Simulation summary

Task: estimate the r2SCAN+SOC result for a neutral missing vanadium atom (site 5 of 6) in ordered V7W0.5Mo0.5 (Cmmm) (32-atom cell, from the pure elements).
Answer: ΔE_f 3.1 eV